Calculated properties

orthorhombic PtIrNi2Al4 [Pmm2, No. 25]
functional: r2SCAN meta-GGA
electron-phonon coupling parameter: 0.284
electron mean free path at 300 K: 16.22 nm